Simulation summary

## HfTiAsP (11-20) (space group P-3m1), 9.0 Å film
BEEF-vdW results
remark: doubtful: it includes the strain energy of another functional's geometry
surface energy: 1.73 J/m²

## Heusler HfPd2Sn (110) (space group Fm-3m), 11.5 Å film
HISS results
remark: doubtful: it includes the strain energy of another functional's geometry
surface energy: 1.54 J/m²

## Y5Zn (101) (space group P4/mmm), 10.2 Å film
WC results
remark: doubtful: it includes the strain energy of another functional's geometry
surface energy: 1.24 J/m²

## Rh2ZnIn5 (001) (space group P4_2/m), 10.7 Å film
HSE03 results
remark: doubtful: it includes the strain energy of another functional's geometry
surface energy: 1.26 J/m²

## Zr2WVC4 (11-20) (space group R3m), 6.3 Å film
r²SCAN results
surface energy: 2.82 J/m²

## InGa2PSb2 (010) (space group Cm), 4.2 Å film
PBEsol results
surface energy: 0.44 J/m²

## TaMoSi (space group P-62m), (10-10) surface, 11.9 Å film
r2SCAN+SOC results
remark: doubtful: it includes the strain energy of another functional's geometry
surface energy: 2.90 J/m²

## Au6In2Sn (010) (space group C2/m), 8.0 Å film
PET-OMat-S (machine-learned potential) results
surface energy: 0.28 J/m²

## AuAgBiSe3 (space group P21/m), (010) surface, 8.2 Å film
PET-OMAD-S (machine-learned potential) results
surface energy: 0.17 J/m²

## Fe6Co (110) (space group I4/mmm), 5.9 Å film
r²SCAN results
surface energy: 2.61 J/m²

## Fe2CoPtB2 (space group Fmm2), (110) surface, 5.5 Å film
PET-OMat-S (machine-learned potential) results
surface energy: 2.09 J/m²

## Sb2Te3 (110) (space group Fdd2), 9.5 Å film
PBEsol results
surface energy: 0.23 J/m²

## VPt3Zn2 (101) (space group P4/mmm), 10.7 Å film
PBEsol results
remark: doubtful: the cell, or its vacuum, may be too small for this result
surface energy: 2.16 J/m²

## ZrAgAl (11-20) (space group P6_3/mmc), 9.1 Å film
PET-MAD-S 1.6 (machine-learned potential) results
surface energy: 1.60 J/m²

## Ca2CdBi2 (space group Cmc21), (100) surface, 9.5 Å film
r2SCAN+D3(BJ)-ATM+SOC results
remark: doubtful: it includes the strain energy of another functional's geometry
surface energy: 0.81 J/m²

## ordered MgSe0.5Te0.5 (110) (space group I-42d), 13.1 Å film
MS-B86bl results
remark: doubtful: it includes the strain energy of another functional's geometry
surface energy: 0.35 J/m²

## ordered In0.4Ga0.6P (100) (space group I-4m2), 5.9 Å film
PBEsol results
surface energy: 0.84 J/m²

## Ba2YS3 (10-10) (space group P-3m1), 14.4 Å film
PBEsol results
surface energy: 0.78 J/m²

## V2WSi6 (001) (space group C222), 6.4 Å film
MACE-MPA-0 (machine-learned potential) results
surface energy: 1.85 J/m²

## PdTl2 (space group I4/mcm), (101) surface, 10.9 Å film
PET-OMat-S (machine-learned potential) results
surface energy: 0.38 J/m²

## scheelite-type ScVO4 (101), 13.2 Å film
r²SCAN results
surface energy: 0.93 J/m²

## MgLa2 (001) (space group Cmcm), 8.6 Å film
r2SCAN+SOC results
remark: doubtful: it includes the strain energy of another functional's geometry
surface energy: 0.82 J/m²

## TiGeO4 (100) (space group C2/m), 4.7 Å film
r²SCAN results
surface energy: 1.35 J/m²

## LiYS2 (001) (space group I4_1/amd), 11.0 Å film
MACE-MPA-0 (machine-learned potential) results
surface energy: 0.50 J/m²

## Y2ZnIn (110) (space group Fm-3m), 12.8 Å film
LDA results
remark: doubtful: it includes the strain energy of another functional's geometry
surface energy: 1.21 J/m²

## Ca2WO5 (space group C2), (001) surface, 10.7 Å film
PBEsol results
surface energy: 0.63 J/m²

## BeZn2Te3 (space group P3m1), (11-20) surface, 4.2 Å film
HSE06 results
surface energy: 0.22 J/m²

## Sc2AsSb (space group P4/mmm), (110) surface, 16.9 Å film
PET-OMat-S (machine-learned potential) results
surface energy: 0.49 J/m²

## Fe2Zr3Si4 (space group C2/m), (010) surface, 3.9 Å film
SevenNet-0 (machine-learned potential) results
surface energy: 2.13 J/m²

## LaZr2Ga2 (100) (space group I4/mmm), 8.5 Å film
AM05 results
remark: doubtful: it includes the strain energy of another functional's geometry
surface energy: 1.59 J/m²

## HfIr2Zn (space group Fm-3m), (110) surface, 4.4 Å film
HSE06 results
remark: doubtful: it includes the strain energy of another functional's geometry
surface energy: 2.17 J/m²

## Ba2H3I (space group P-3m1), (11-20) surface, 6.7 Å film
HSE06 results
surface energy: 0.37 J/m²